First-principles data

| Compound | System | Theory | Remark | E − E_polar [meV per 4-atom cell] |
|---|---|---|---|---|
| SiGeSeTe monolayer of the SnS structure type whose top side carries Si and Te and whose bottom side carries Ge and Se | nonpolar reference, at the polar phase's lattice | r2SCAN | not checked against measurements; the gap closes away from the polar form, so it's sensitive to the k-mesh | 339.96 |